Calculated properties

| crystal | system | method | remark | intrinsic-atomic-orbital (IAO) charge of Ga (ground state) [e] |
|---|---|---|---|---|
| pseudomorphic Al$_{0.25}$Ga$_{0.75}$N/GaN(0001) | Ga atom (bonded to 4 N at 1.95 to 1.96 Å; 3.4 Å from the defect's centre; 4.2 Å into the Al0.25Ga0.75N from the interface at the Ga face (0001) of GaN) (the lower in binding energy of 2 such) at interstitial H (charge +1; 5.3 Å into the Al0.25Ga0.75N from the interface at the Ga face (0001) of GaN) in a stack | HSE06 | one small model of the interface; the alloy is an ordered stand-in | 0.86 |